ordered Mg0.5Cd0.25Zn0.25Te (Pmm2) by GW (G0W0 from HSE06) => computed band gap 2.93 eV
ZrAuAl (P-6m2) by HSE06 hybrid DFT => computed band gap 0.00 eV
YOH (R-3m) by RS-DDH => computed band gap 4.70 eV; vs measured: YOH (fcc): optical gap = 3.6 eV (film, direct allowed transitions, approximate value)
Au8SeF6 (R-3) by HSE06 hybrid DFT => computed band gap 0.00 eV
MgCN2 (P63/mmc), +6.75% shear strain between [1-100] and [0001] by OFR2 => computed band gap 3.66 eV
ordered In0.75Ga0.25Te0.5Se0.25S0.25 (Cm), +4.5% shear strain between [001] and [010] by DFT-LDA => computed band gap 0.32 eV
Mg3SnTe4 (I-42m) by r2SCAN+SOC => computed band gap 1.17 eV
ordered Sr1.75Ca0.25P (R3m) by HSE06+D3(BJ) => computed band gap 0.00 eV